Computed values

MACE-MPA-0+D3(BJ) (machine-learned potential) gives a 2D sheet of SnSe5 in C2/m, #12 (2 layers) a cleaving energy of 0.4 J m⁻².
rVV10 predicts that a 2D sheet of N2S3Cl2 in P2_1, #4 (1 layer) has a cleaving energy of 0.3 J m⁻².